Simulation summary

Formula, Case, Theory, Remark, Result
polar orthorhombic (Pca21) ZrO2 with Ge on 3.12% of the cation sites and Ti on 3.12% of the cation sites, "stress-free, one quasi-random Zr30GeTiO64 cell, uniform polarization reversal with oxygen crossing the cation planes, through Pbcm", DFT (r2SCAN), not checked against measurements, "polarization switching barrier 145.7 meV per formula unit; reaction energy of polarization switching, E_final − E_initial, without dopant rearrangement 0.4 meV per formula unit; Ps = ΔP/2 along the c axis 74.9 μC/cm2"
wurtzite GaN with Lu on 33.3% of the cation sites, "(0001) film at 0% biaxial strain, one quasi-random Ga32Lu16N48 cell, uniform polarization reversal through the layered hexagonal structure", DFT (r2SCAN), not checked against measurements, "polarization switching barrier 342.1 meV per formula unit; reaction energy of polarization switching, E_final − E_initial, without dopant rearrangement 1.6 meV per formula unit; Ps = ΔP/2 along the c axis 111.4 μC/cm2"
polar Pca2₁ phase of HfO2 with 6.25 cat.% Gd and compensating vacancies on 1.56% of O sites, "-2% biaxially strained (001) film, disorder represented by a single Hf30Gd2O63 SQS, concerted polarization flip via Pbcm as the oxygens pass between cations from one side of their plane to the other", r²SCAN+rVV10, not checked against measurements, "polarization switching barrier 141.2 meV per formula unit; reaction energy of polarization switching, E_final − E_initial, without dopant rearrangement 3.2 meV per formula unit; Ps = ΔP/2 along the c axis 66.2 μC/cm2"
"cation–anion codoped Pca2₁ ZrO2 (Sc on 6.25% of cation sites, H on 3.12% of anion sites)", "zero pressure, single Zr30Sc2O62H2 SQS realization, lowest switching path found with all atoms free to move independently, 32 f.u.", r²SCAN+rVV10, not checked against measurements; its saddle is one of uniform reversal, polarization switching barrier 39.8 meV per formula unit
"wurtzite GaN alloyed with Zn and Zr at 16.7% and 16.7% of the cation sites, respectively", "(0001)-oriented film at +2% epitaxial strain, biaxial, one Ga32Zn8Zr8N48 special quasirandom structure, uniform switching through the hexagonal layered (h-BN-type) phase", DFT (PBEsol), not checked against measurements, "polarization switching barrier 260.6 meV per formula unit; reaction energy of polarization switching, E_final − E_initial, without dopant rearrangement -3.3 meV per formula unit; Ps = ΔP/2 along the c axis 111.5 μC/cm2"
"wurtzite AlN alloyed with Be and Sn at 8.33% and 8.33% of the cation sites, respectively", "zero pressure, single Al40Be4Sn4N48 SQS realization, lowest switching path found with all atoms free to move independently, 48 f.u.", DFT (r2SCAN), not checked against measurements, polarization switching barrier 81.5 meV per formula unit
polar Pca2₁ phase of Hf0.5Zr0.5O2 with 3.12 cat.% Ba and compensating vacancies on 1.56% of O sites, "(001) film, 0% biaxial strain, Zr16Hf15BaO63 SQS cell, homogeneous polarization switching via the tetragonal phase", DFT (PBEsol), "not checked against measurements; the tetragonal structure is no minimum here, so the path may pass by others", "polarization switching barrier 64.1 meV per formula unit; reaction energy of polarization switching, E_final − E_initial, without dopant rearrangement 44.7 meV per formula unit; Ps = ΔP/2 along the c axis 47.9 μC/cm2"
"HfO2:(Al,Mo) in the polar Pca2₁ phase, on 6.25% and 3.12% of cation sites respectively", "stress-free, single Hf29Al2MoO64 special quasirandom structure, collective polarization reversal through the nonpolar tetragonal intermediate", HSE06 on r²SCAN+rVV10 geometries, not checked against measurements; the tetragonal structure is distorted, polarization switching barrier 35.9 meV per formula unit
"ZrO2:(Sr,Mo) in the polar Pca2₁ phase, on 6.25% and 6.25% of cation sites respectively", "stress-free, single Zr28Sr2Mo2O64 special quasirandom structure, collective polarization reversal through the nonpolar tetragonal intermediate", HSE06 on r²SCAN+rVV10 geometries, not checked against measurements; the path passes a structure below both polar states; probably an upper bound, polarization switching barrier 2.4 meV per formula unit
polar Pca2₁ phase of ZrO2 with 6.25 cat.% Ba and compensating vacancies on 3.12% of O sites, "+2% biaxially strained (001) film, disorder represented by a single Zr30Ba2O62 SQS, concerted polarization flip via Pbcm as the oxygens pass between cations from one side of their plane to the other", DFT-LDA, not checked against measurements, "polarization switching barrier 113.6 meV per formula unit; reaction energy of polarization switching, E_final − E_initial, without dopant rearrangement 0.1 meV per formula unit; Ps = ΔP/2 along the c axis 62.2 μC/cm2"
O-deficient orthorhombic Pca2_1 Hf0.5Zr0.5O2 with uncompensated vacancies on 3.12% of the O sites, "(001) film, -2% biaxial strain, Hf16Zr16O62 SQS cell, homogeneous polarization switching via the tetragonal phase", r²SCAN+rVV10, not checked against measurements, "polarization switching barrier 65.1 meV per formula unit; reaction energy of polarization switching, E_final − E_initial, without dopant rearrangement 0.7 meV per formula unit; Ps = ΔP/2 along the c axis 61.6 μC/cm2"
polar Pca2₁ phase of ZrO2 with 6.25 cat.% Mg and compensating vacancies on 3.12% of O sites, "(001) film, 0% biaxial strain, Zr30Mg2O62 SQS cell, homogeneous polarization switching via the tetragonal phase", r²SCAN+rVV10, not checked against measurements; the polar phase is strongly distorted; probably an upper bound, polarization switching barrier 15.1 meV per formula unit
polar orthorhombic (Pca21) HfO2 with N on 1.56% of the anion sites and H on 1.56% of the anion sites, "stress-free, Hf32O62NH cell, uniform polarization reversal with the polar and spacer layers swapping roles", r²SCAN+rVV10, not checked against measurements; another path to the same state is lower, polarization switching barrier 104.2 meV per formula unit
"wurtzite AlN alloyed with Mg and Ti at 16.7% and 16.7% of the cation sites, respectively", "(0001) film under -3% biaxial strain, one quasirandom Al32Mg8Ti8N48 supercell, lowest of the unconstrained polarization-reversal paths found, 48 f.u. reversed", DFT (PBEsol), not checked against measurements, polarization switching barrier 80.0 meV per formula unit
wurtzite GaN with Mg on 16.7% of the cation sites and Zr on 16.7% of the cation sites, "(0001) film at -2% biaxial strain, one quasi-random Ga32Mg8Zr8N48 cell, lowest unconstrained path found for polarization reversal in 48 formula units", DFT (r2SCAN), not checked against measurements, polarization switching barrier 85.4 meV per formula unit
polar orthorhombic (Pca21) HfO2 with Mg on 6.25% of the cation sites and compensating vacancies on 3.12% of the O sites, "(111) film at 0% biaxial strain, one quasi-random Hf30Mg2O62 cell, lowest unconstrained path found for polarization reversal in 32 formula units", DFT (r2SCAN), not checked against measurements, polarization switching barrier 39.5 meV per formula unit